Simulation summary

An O atom (bonded to 2 In, 1 Ga and 1 Zn; 3.73 Å from the defect) at interstitial H (charge -1; as a hydroxyl; nearest metals In at 2.5 Å, In at 2.6 Å, In at 2.6 Å, Ga at 2.7 Å and Zn at 3.0 Å) in amorphous In-Ga-Zn-O (In:Ga:Zn = 5:1:3) was studied in DFT-r2SCAN (remark: not checked against measurements; a learned potential made the glass; it may ionize in a larger cell; metals trap two of the electrons, and in HSE06 such forms are almost never as stable as charge +1; without the cell's charged background, about 0.2 eV higher per unit of positive charge; with the core hole its sign may differ), where its initial-state chemical shift of the O 1s binding energy from its mean in the defect-free film equals 0.12 eV and its initial-state O 1s core-level binding energy shift relative to the same atom in the defect-free structure equals 0.10 eV.
Within DFT-r2SCAN, an O atom (bonded to 3 In and 1 Ga; 2.93 Å from the defect) at an O vacancy (charge +2; the missing O was bonded to 2 In and 1 Ga; nearest metals In at 2.3 Å, Ga at 2.6 Å, In at 2.8 Å, Zn at 3.0 Å and In at 3.8 Å) in amorphous In-Ga-Zn-O (In:Ga:Zn = 4:1:1) (remark: not checked against measurements; a learned potential made the glass; without the cell's charged background, about 0.2 eV higher per unit of positive charge; with the core hole its sign may differ) is found to have an initial-state chemical shift of the O 1s binding energy from its mean in the defect-free film of 0.19 eV and an initial-state O 1s core-level binding energy shift relative to the same atom in the defect-free structure of 0.32 eV.